Calculated properties

formula  case  method  remark  mean static electronic polarizability volume α′ [Å3]
gaseous PtCp2  name: bis(cyclopentadienyl)platinum  ωB97M-V without VV10//ωB97X-D3(BJ)  not checked against measurements  22.4
gaseous TeMe(NHtBu)  name: (tert-butylamido)(methyl)tellurium  ωB97M-V without VV10//ωB97X-D3(BJ)  not checked against measurements  17.0
gaseous ScCl2(OSiMe3)  name: dichloro(trimethylsiloxo)scandium  ωB97M-V without VV10//ωB97X-D3(BJ)  not checked against measurements  18.9
gaseous W(CO)5(py)  name: pentacarbonyl(pyridine)tungsten  ωB97M-V without VV10//ωB97X-D3(BJ)  not checked against measurements  29.3
gaseous Cu(nacnac)(CNMe)  name: (N,N'-dimethyl-2,4-pentanediiminato)(methyl isocyanide)copper  ωB97M-V without VV10//ωB97X-D3(BJ)  not checked against measurements  25.9
gaseous MgCl(NEtMe)  name: chloro(ethylmethylamido)magnesium  ωB97M-V without VV10//ωB97X-D3(BJ)  not checked against measurements  12.6
gaseous TePh2  name: diphenyltellurium  ωB97M-V without VV10//ωB97X-D3(BJ)  not checked against measurements  27.3
gaseous AsMe2(OtBu)  name: (tert-butoxy)dimethylarsine  ωB97M-V without VV10//ωB97X-D3(BJ)  not checked against measurements  16.9